At the harmonic transition-state theory on rev-vdW-DF2 level, CH2CCH* → CH2* + CHC* on Al-terminated NiAl(100) (remark: this method missed its lab check on barriers) shows a decadic logarithm of the forward rate coefficient in s⁻¹ at 200 °C of -6.2, a decadic logarithm of the forward rate coefficient in s⁻¹ at 300 °C of -2.8, a decadic logarithm of the forward rate coefficient in s⁻¹ at 400 °C of -0.4 and a log10(k_rev/s⁻¹) at 300 °C, per site at unit coverages of -1.4.
At the LAK with a full core hole on r2SCAN geometries level, the mean spectrum of 8 random O atoms in amorphous indium zinc oxide with an atomic In:Zn ratio of 1:2 (pristine, quenched model 4, 1 eV broadening, energies calibrated against the measured ZnO peak) (remark: such values missed their lab check; a learned potential made the glass) shows a leading-edge position of the O K-edge XAS at σ_abs = 0.25 Mb of 531.62 eV, a spectral centroid E_c of the oxygen K-edge absorption in the range 528 to 548 eV of 538.28 eV and an energy position E_max of the only O K-edge XAS maximum of 533.5 eV.